DFT results

The reaction HF(g) → HF(surface, split or whole) on initially bare GaN(10-10), after adsorbing 3.0 HF per nm² (0.99 nm² cell) was studied in HSE06//r2SCAN+rVV10 (remark: not checked against measurements), where its mean ΔE$_{rxn}$ from zero up to this coverage equals -2.70 eV and its ΔE$_r$ averaged over the coverage interval starting at 2.0 nm⁻² and ending at this coverage equals -2.42 eV. Within HSE06-D3(BJ)//r2SCAN+rVV10, the etch step (*Si)2(*SiCl)GeCl + HCl(g) → (*Si)2GeCl2 + *SiHCl (HCl breaking the Ge-Si dimer bond) on Si$_{0.5}$Ge$_{0.5}$(100)-2×1 capped with one Cl per dimer atom (at a site where one Ge atom starts bonded to Cl at 2.16, Si at 2.40, Si at 2.41, Si at 2.46 Å, 1.22 nm² cell) (remark: not checked against measurements; one random arrangement of the alloy) is found to have an adsorption energy of the reactant in the initial state, negative when bound of -0.18 eV and a reaction energy from the separated reactants to the product of 0.17 eV. Within r2SCAN+rVV10, anatase TiO$_2$:Bi (2 Bi replacing Ti, 1 O vacancy, 8-formula-unit cell) (lowest arrangement found, stress-free, space group P-1, the ideal anatase cell's axes a ≤ b) (remark: not checked against measurements; the anatase cell is probably only metastable) is found to have a lattice parameter a of 3.739 Å, a lattice constant b of 3.880 Å, a c-axis lattice constant of 10.418 Å, a unit-cell volume per formula unit (V/Z) of 37.65 Å^3 and a largest deviation of α, β or γ from 90° of 4.7 deg. the aqueous reaction H3PO4 + Si(OH)3(OSiH3) → H2O + Si(OH)2(OSiH3)(OP(O)(OH)2) (undissociated molecules at 1 mol/L in pure water, no explicit solvent) was studied in DLPNO-CCSD(T)/CBS//B3LYP-D4 plus ωB97M-V/SMD solvation (remark: checked against only a few measurements), where its Δ$_r$G(25 °C) equals 7.2 kJ mol⁻¹.